Within r2SCAN meta-GGA, Ba3SrPd8 (R3m) is found to have an interband ε2 (3 eV) of 12 and an interband ε2 (5 eV) of 7.2.

Within r2SCAN meta-GGA, CrMnRuSb (F-43m) is found to have an interband ε2 (0.5 eV) of 23, an interband ε2 (0.75 eV) of 18, an interband ε2 (1 eV) of 15, an interband ε2 (1.25 eV) of 15, an interband ε2 (1.5 eV) of 17 and an interband ε2 (2 eV) of 18.

IrBi3 (Im-3) was studied in r²SCAN+rVV10, where its interband ε2 (3 eV) equals 17 and its interband ε2 (5 eV) equals 7.7.

Y2Cu2GeSi (P-6m2) was studied in r2SCAN meta-GGA, where its interband ε2 (0.5 eV) equals 7.0, its interband ε2 (0.75 eV) equals 6.6, its interband ε2 (1 eV) equals 56, its interband ε2 (1.25 eV) equals 41, its interband ε2 (1.5 eV) equals 25 and its interband ε2 (2 eV) equals 13.

Within r2SCAN meta-GGA, PdAg2Au3 (Fddd) is found to have an interband ε2 (3 eV) of 7.8 and an interband ε2 (5 eV) of 4.6.

Ti2MnCo (P4/mmm) was studied in r2SCAN meta-GGA, where its interband ε2 (0.5 eV) equals 28, its interband ε2 (0.75 eV) equals 22, its interband ε2 (1 eV) equals 23, its interband ε2 (1.25 eV) equals 21, its interband ε2 (1.5 eV) equals 23 and its interband ε2 (2 eV) equals 37.

Within r2SCAN meta-GGA, BaPd4SnAs2 (P4/mmm) is found to have an interband ε2 (3 eV) of 7.7 and an interband ε2 (5 eV) of 7.2.

Within r2SCAN meta-GGA, La4RhAgAu2 (R-3m) is found to have an interband ε2 (0.5 eV) of 51, an interband ε2 (0.75 eV) of 30, an interband ε2 (1 eV) of 22, an interband ε2 (1.25 eV) of 15, an interband ε2 (1.5 eV) of 12 and an interband ε2 (2 eV) of 19.

Within r2SCAN meta-GGA, WRh2Pt (Ama2) is found to have an interband ε2 (3 eV) of 39 and an interband ε2 (5 eV) of 9.7.

Within r2SCAN meta-GGA, LaMgPdSi2 (I-4m2) is found to have an interband ε2 (0.5 eV) of 3.5, an interband ε2 (0.75 eV) of 17, an interband ε2 (1 eV) of 36, an interband ε2 (1.25 eV) of 21, an interband ε2 (1.5 eV) of 17 and an interband ε2 (2 eV) of 15.

Sc6P5S (C2/m) was studied in r2SCAN meta-GGA, where its interband ε2 (0.5 eV) equals 0.70, its interband ε2 (0.75 eV) equals 0.23, its interband ε2 (1 eV) equals 1.6, its interband ε2 (1.25 eV) equals 4.9, its interband ε2 (1.5 eV) equals 9.0 and its interband ε2 (2 eV) equals 10.

Within r²SCAN+rVV10, Cu4GaTe5 (R3m) is found to have an interband ε2 (3 eV) of 3.7 and an interband ε2 (5 eV) of 12.

Within r2SCAN meta-GGA, Nb12ZnAl3 (Pmmm) is found to have an interband ε2 (3 eV) of 21 and an interband ε2 (5 eV) of 11.

SrCaPdSi3 (Fmmm) was studied in r2SCAN meta-GGA, where its interband ε2 (0.5 eV) equals 52, its interband ε2 (0.75 eV) equals 22, its interband ε2 (1 eV) equals 11, its interband ε2 (1.25 eV) equals 8.4, its interband ε2 (1.5 eV) equals 11 and its interband ε2 (2 eV) equals 12.

Pt8Zn (I4/mmm) was studied in r2SCAN meta-GGA, where its interband ε2 (0.5 eV) equals 137, its interband ε2 (0.75 eV) equals 73, its interband ε2 (1 eV) equals 49, its interband ε2 (1.25 eV) equals 35, its interband ε2 (1.5 eV) equals 27 and its interband ε2 (2 eV) equals 21.

Within r2SCAN meta-GGA, Pd5In6 (Immm) is found to have an interband ε2 (0.5 eV) of 167, an interband ε2 (0.75 eV) of 53, an interband ε2 (1 eV) of 24, an interband ε2 (1.25 eV) of 13, an interband ε2 (1.5 eV) of 8.9 and an interband ε2 (2 eV) of 9.8.